monoclinic Ti5Fe2Ru8Sn2Si3 (space group #12), (0 0 1) surface, no spin / r2SCAN+rVV10 / work function 3.98 eV
monoclinic Co5Ir2 (space group #12), (3 1 -1) surface / r2SCAN / work function 5.16 eV
orthorhombic triiron boride, (2 0 1) surface / r2SCAN / work function 4.56 eV
tetragonal Zr2TiMoSi2 (space group #115), (1 1 1) surface / r2SCAN / work function 4.31 eV
hexagonal Ni2AlSi (space group #194), (10-16) surface, no spin / r2SCAN / work function 4.55 eV
tetragonal YAu2 (space group #139), (1 1 2) surface / r2SCAN / work function 3.26 eV
tetragonal ReCo8 (space group #139), (1 1 0) surface / r2SCAN / work function 4.39 eV
rhombohedral ZnSnP2 (zinc tin phosphide) (space group #166), (0001) surface / r2SCAN+rVV10 / work function 5.74 eV
Sm4Re3Al5 (space group Amm2), (010) surface / r2SCAN / work function 3.58 eV
orthorhombic PtGa (space group #62), (0 1 2) surface / r2SCAN / work function 4.49 eV
tetragonal TaMo7Ge4Si12 (space group #123), (1 1 2) surface / r2SCAN / work function 4.38 eV
Cu2Au5In (space group I4/mmm), (112) surface / r2SCAN / work function 4.64 eV
orthorhombic Mo2C (dimolybdenum carbide) (space group #60), (1 1 1) surface / r2SCAN / work function 3.90 eV [observed: Mo2C (phase not stated): work function 4.74 eV]
orthorhombic Sc3IrO (space group #63), (1 3 2) surface / r2SCAN / work function 3.21 eV
tetragonal FeGa (space group #123), (1 1 0) surface / r2SCAN / work function 4.55 eV
Ru2Pt (space group R-3m), (0001) surface / r2SCAN / work function 5.45 eV